Simulation summary

Task: estimate the LC-ωPBE result for tetragonal Li₂BaCrO₄ (space group I4̄2m).
Answer: single-crystal elastic constant C44 24.32 GPa, maximum spin magnetic moment on a single atom 1.623 μ_B, VRH Poisson's ratio 0.332, isotropic aggregate VP 5.469 km/s, speed of sound (shear waves, polycrystal) 2.744 km/s and Debye temperature from elastic wave velocities 390.6 K

Q: What does PET-OMat-S (machine-learned potential) give for tetragonal Cd₂PbSiP₄ (space group I4̄2m)?
A: The lowest Γ-point phonon frequency excluding acoustic modes (imaginary reported as negative) is 59.25 cm^-1.

Task: estimate the PBEsol result for orthorhombic SrCu₃O₄ (space group Cmmm).
Answer: lowest Γ-point phonon frequency excluding acoustic modes (imaginary reported as negative) 121.9 cm^-1

Q: What does HSE06 give for tetragonal TiTa₅Al₂ (space group P4̄m2) (on the lattice of TiMo5Al2)?
A: The calculated band gap is 0.0 eV.

Task: estimate the vdW-DF-cx result for monoclinic LuIn₂BiTe₄ (space group P2/m).
Answer: lowest Γ-point phonon frequency excluding acoustic modes (imaginary reported as negative) 27.87 cm^-1

Task: estimate the r2SCAN result for Cs2PdHgBr6 (space group I4/mmm).
Answer: median of the energy distribution of optical transitions 3.327 eV

Task: estimate the MS2 result for tetragonal CsKVF₂Br₄ (space group I4̄m2).
Answer: magnetic moment 0.1 μB/atom

Q: What does SCAN0 give for SrMg2O3 (space group Immm) (on the lattice of BaMg2O3)?
A: The calculated minimum direct energy gap is 5.654 eV.

Task: estimate the AM05 result for rhombohedral Sc₂PAlO₆ (space group R3) (remark: doubtful: it includes the strain energy of another functional's geometry).
Answer: ΔHf -2.8 eV per atom

Task: estimate the LDA result for tetragonal Cs₂Sc₂As₂O (space group I4/mmm).
Answer: calculated band gap 0.0 eV

Task: estimate the MGGAC result for ScNbMn2 (space group P4/mmm).
Answer: magnetic moment 0.4 μB/atom

Q: What does HSE06 give for rhombohedral HgTl₄P₄Te (space group R3m)?
A: The mean atomic volume is 29 A^3/atom.